| formula | symmetry | case | theory | remark | result |
|---|---|---|---|---|---|
| TaPt2Se2S3Te | No. 8 | - | r2SCAN+rVV10 | - | electronic density of states near the Fermi level (within about 0.4 eV) 0.256 states/eV per atom |
| TiRuPtAl | No. 99 | niobium dopant on a titanium site (Nb_Ti), site fraction 1/8 | r2SCAN meta-GGA | - | electronic density of states near the Fermi level (within about 0.4 eV) 0.592 states/eV per atom |
| Hf2Zr3Sb3 | P63/mcm | neutral Zr vacancy, 32-atom cell | DFT (PBEsol) | - | electronic density of states near the Fermi level (within about 0.4 eV) 0.729 states/eV per atom |
| Pt5AgZn6 | Cmmm | - | r2SCAN+SOC | - | electronic density of states near the Fermi level (within about 0.4 eV) 0.223 states/eV per atom |
| Ca8BiSb5 | No. 82 | aluminum dopant on an antimony site (Al_Sb) (site 1 of 2), site fraction 1/10 | AM05 | - | electronic density of states near the Fermi level (within about 0.4 eV) 0.406 states/eV per atom |
| TaW3SSe7 | No. 6 | neutral selenium interstitial (Se_i), calculated in a cell of 24 atoms | rev-vdW-DF2 | doubtful: the cells may differ in a second way, such as a distortion that only some of them made, so their differences needn't come from the stated change | electronic density of states near the Fermi level (within about 0.4 eV) 0.251 states/eV per atom |
| Hf4C2AsS | No. 187 | silicon dopant on an arsenic site (Si_As), site fraction 1/4 | HSE06 hybrid DFT | - | electronic density of states near the Fermi level (within about 0.4 eV) 0.274 states/eV per atom |
| IrCu3 | P63/mmc | neutral C interstitial, 24-atom cell | r2SCAN meta-GGA | - | electronic density of states near the Fermi level (within about 0.4 eV) 0.692 states/eV per atom |
| tetragonal Fe2B | - | oxygen dopant on a boron site (O_B), 25% O doping | DFT-LDA | - | electronic density of states near the Fermi level (within about 0.4 eV) 0.754 states/eV per atom; spin polarisation of the electronic states near the Fermi level -39.41 %; total magnetic moment per cell 18.69 μ_B; largest local magnetic moment (spin contribution) 2.384 μ_B |
| Cu7In | No. 225 | - | DFT (PBEsol) | - | electronic density of states near the Fermi level (within about 0.4 eV) 0.274 states/eV per atom |
| YTaCo4B4 | P4/mmm | - | DFT (PBEsol) | - | electronic density of states near the Fermi level (within about 0.4 eV) 0.540 states/eV per atom |
| Ti3VN4 | Cmmm | Mo substituting for V, 1 in 4 | HSE06 hybrid DFT | - | electronic density of states near the Fermi level (within about 0.4 eV) 0.321 states/eV per atom |
| Ta2BSe2 | - | 2D form | rVV10 | - | electronic density of states near the Fermi level (within about 0.4 eV) 0.342 states/eV per atom |
| LiSr3Ru2O9 | No. 147 | tungsten dopant on a strontium site (W_Sr) (site 1 of 2), site fraction 1/9 | DFT (PBEsol) | - | electronic density of states near the Fermi level (within about 0.4 eV) 0.502 states/eV per atom |
| B11 TiAg | P4/nmm | Na substituting for Ti, 1 in 16 | HSE06 hybrid DFT | - | electronic density of states near the Fermi level (within about 0.4 eV) 0.366 states/eV per atom |
| RuFeP2 | Pmc21 | neutral N interstitial, 32-atom cell | DFT (PBEsol) | - | electronic density of states near the Fermi level (within about 0.4 eV) 0.395 states/eV per atom; spin polarisation of the electronic states near the Fermi level -7.16 %; total magnetic moment per cell 0.907 μ_B; largest local magnetic moment (spin contribution) 0.417 μ_B |